Simulation summary

Calculations on a chlorine–nitrogen defect pair (Cl_{O}–N_{O}) in alpha-aluminum oxide [R3̄c] with r²SCAN yield a double donor level (1+/2+) above Ev of 0.18 eV and a donor level (0/1+) above Ev of 1.91 eV.